Simulation summary

- HfSnS₃ (No. 62), Sn-on-Hf antisite defect, in the growth that favours it most: r²SCAN+rVV10 with HSE06 band edges formation energy at the VBM for charge state 0 0.33 eV, formation energy at the VBM for charge state -1 1.64 eV, formation energy at the VBM for charge state -2 3.02 eV
- C14 Laves phase Mg₂Cu₃Si, dilute B substituting for Si: r²SCAN (remark: with a chemical potential of -0.85 eV for the replaced atom) enthalpy of solution from the pure element 0.79 eV
- Ba₂RuH₆ (No. 225), (111) face, top layer Ba, then 3 H, from the bulk band edges: HSE06 IP 3.60 eV
- Ca₂ZrTiGe₂O₁₀ (No. 2), (101̄) face, top layer O, then Ti, from the bulk band edges: HSE06 IP 7.89 eV
- GaAlF₆ (No. 148), Mg substituting for Al: r²SCAN with HSE06 band edges (remark: further charges may be stable) unpaired-electron count n_unp at a net charge of 0 1, unpaired-electron count n_unp at a net charge of -1 0.00
- C₇H₁₂Li₂O₁₁S (No. 2), (11̄0) face, top layer Li, then O and H, from the bulk band edges: r²SCAN+rVV10 IP 5.40 eV
- Cs₂RbInP₂ (No. 72), Ba substituting for Cs: r²SCAN+rVV10 with HSE06 band edges donor level (0/+1) above E_v 1.53 eV, donor level (0/+1) below E_c 0.02 eV
- CrBr₂ (No. 12), (201̄) face, top layer Br, then Cr, from the bulk band edges: r²SCAN+U+rVV10 IP 5.79 eV
- AgZn₂InTe₄ (No. 121), neutral Te monovacancy, Te-rich: r²SCAN+rVV10 E_f (unrelaxed) 3.76 eV, ΔM_tot 0.0 μ_B
- L12 ScGa₃ (No. 221), (110) face, top layer ScGa, then 2 Ga: r²SCAN work function Φ 3.65 eV
- HfTe (No. 187), (101̄0) face, top layer Hf, then Te and, on the other side, top layer Te, then Hf: r²SCAN surface energy γ̄ (mean of top and bottom surfaces) 1.33 J/m2, mean direction-averaged surface stress (tensile positive) -1.4 N/m
- NaSbF₆ (No. 225), (100) face, top layer F, then NaSbF₄, from the bulk band edges: r²SCAN IP 10.56 eV
- TbZn (Pm-3m), (110) surface, ending in TbZn over TbZn: r²SCAN work function Φ 3.52 eV
- KGeH₃ (No. 11), small electron polaron: r²SCAN (remark: no self-trapped carrier was found) self-trapping energy 0.00 eV
- Cu₂Cd₀.₅Fe₀.₅GeSe₄ (No. 121), configurationally random alloy: r²SCAN mean first-shell distance R for Cd–Se pairs 2.65 Å, mean first-shell distance R for Fe–Se pairs 2.46 Å
- C₁₅H₁₅Cl₅Cu₅N₃S₃ (No. 8), (010) face, top layer H, then H, CN, C₂H₂ and Cl, from the bulk band edges: HSE06 IP 3.74 eV
- Rb₂Hg₃S₄ (No. 72), Hg-on-S antisite defect: HSE06 transition level (0/+2) above E_v 1.62 eV, transition level (0/+2) below E_c 1.10 eV, transition level (-2/0) above E_v 2.30 eV, transition level (-2/0) below E_c 0.43 eV
- Zn3P2S8 (P-4n2), Al on Zn's site, site 4h at 0 0.5 0.02: r²SCAN with HSE06 band edges unpaired-electron count n_unp at a net charge of +1 0.00, unpaired-electron count n_unp at a net charge of -1 0.00, unpaired-electron count n_unp at a net charge of -2 1
- SrCa₃Al₈ (No. 160), (101̄1) face, top layer Ca, then 3 Al, Ca, Al and Ca and, on the other side, top layer Al, then Sr: r²SCAN surface energy γ̄ (mean of top and bottom surfaces) 0.91 J/m2, mean direction-averaged surface stress (tensile positive) 0.8 N/m
- Mg2Ga2SeS4 (P-3m1), Zn on Ga's site, in the growth that favours it most: r²SCAN+rVV10 with HSE06 band edges formation energy with the Fermi level at midgap -0.19 eV
- euclase (BeAlSiO₄(OH)), (010) face, top layer BeOH, then O, from the bulk band edges: r²SCAN IP 7.35 eV
- rhombohedral BN: r²SCAN+rVV10 nearest-neighbour B–N distance 1.44 Å
- ScInO₃ (No. 62), (100) face, top layer 2 O, then O: r²SCAN depth of empty surface states below the conduction band minimum 1.30 eV, isotropic surface stress f (tensile positive) 1.5 N/m
- Cu₂In₂SeS₃ (No. 5), (201̄) face, top layer Cu, then Se, from the bulk band edges: HSE06 EA 4.63 eV
- Mn₂CoAl₂B₂ (No. 65), (001) face, top layer Mn₂Co, then Al₂B₂: r²SCAN work function Φ 4.00 eV
- orthorhombic LaInO₃, Sn substituting for In: DD-RSH-CAM (remark: further charges may be stable) transition level (-1/+1) above E_v 5.11 eV, transition level (-1/+1) below E_c 0.17 eV
- CaPtSb (Pnma), (101) surface, ending in Ca over CaPtSb: r²SCAN surface energy 0.75 J/m2
- Ca₃InP₃ (No. 62), In-on-P antisite defect, site 4c at 0.05 0.25 0.37: HSE06 (remark: further charges may be stable) transition level (+1/+3) above E_v 0.02 eV, transition level (+1/+3) below E_c 1.66 eV, donor level (0/+1) above E_v 0.36 eV, donor level (0/+1) below E_c 1.32 eV, acceptor level (-1/0) above E_v 0.64 eV, acceptor level (-1/0) below E_c 1.03 eV
- SrTiO₃ (No. 74), H interstitial defect, in the growth that favours it most: r²SCAN with HSE06 band edges (remark: By its imaginary polar vibration the perfect crystal would distort at 0 K, and these numbers are for the undistorted form) formation energy at the VBM for charge state +1 -1.22 eV, formation energy at the VBM for charge state 0 2.17 eV
- CsNO₂ (No. 152), Cl substituting for O: r²SCAN with HSE06 band edges (remark: further charges may be stable) donor level (0/+1) above E_v 0.80 eV, donor level (0/+1) below E_c 3.50 eV
- Sr₂Al₆O₁₁ (No. 58), Cl substituting for O, site 4g at 0.06 0.3 0: r²SCAN with HSE06 band edges (remark: further charges may be stable) zero-phonon line (ZPL) for hole capture at q = -1 4.88 eV, structural relaxation energy after a defect of charge -1 captures a hole 2.93 eV, photoluminescence peak energy for radiative recombination of a valence-band hole with the defect in charge state -1 1.94 eV, spectral width of the emission at room temperature (h⁺ capture, initial q = -1) 1.01 eV
- NdIrSi (No. 198), (110) face, top layer 2 Nd, then NdIrSi: r²SCAN work function Φ 2.54 eV